Compound & Case & Functional & Remark & Average bond length d$_{avg}$ of O coordinated to 3 metal atoms at the surface with negative polarization charge [Å] & Average Bader charge of O bonded to 3 cations at the negative polar face [e] & Average cation–OH bond length for 3-fold coordinated OH on the negative polar surface [Å] & ⟨q$_{Bader}$⟩ for OH coordinated by 3 cations on the negative polar face [e] \\
\hline
unsupported w-ZnO(0001) film (P6_3mc, 6 cation layers) & 2×2 cell, adsorbates: NH$_{2}$⁻ (positive face) and H⁺ (negative face), coverage 1 per 36 Å² on each face & r2SCAN+rVV10 & not checked against measurements & 1.87 & -1.23 & 2.03 & -0.64 \\